Calculations on the O6 Pt1 Sr1 W1(11-20) surface [P312, No. 149] (10.5-Å-thick slab) with hybrid DFT (HSE06) (remark: doubtful: a missing or small moment may come from starting with too little spin, or none) yield a calculated smallest direct gap of 1.696 eV. Calculations on Va_Mo[0] (14-fold site) in Fe3 Mo4 [Cmmm, No. 65] (simulation box of 42 atoms) with DFT-PBEsol (remark: doubtful) yield a mean outward shift of the defect site's first shell of neighbours of -0.041 Å and a largest shift of a host atom of 0.266 Å. With DFT-PBEsol, we obtain for Ru6 Ta1 Ti1 [Pmm2, No. 25] a formation energy of -0.16 eV/atom. Calculations on the Co1 P1 S1(010) surface [Pmn21, No. 31] (4.4-Å-thick slab) with r²SCAN+rVV10 (remark: doubtful) yield a work function of 5.28 eV.